DFT results

* TaHf2Se6 (P-3m1, no. 164): MS2 (remark: doubtful: it includes the strain energy of another functional's geometry) formation energy from the elements -1.14 eV per atom
* AlGa2As3 (I-4m2, no. 119), biaxially strained by +1% in the (001) plane: r2SCAN meta-GGA strain energy 1.732 meV/atom, avg. in-plane stress (+ = tension) 1.193 GPa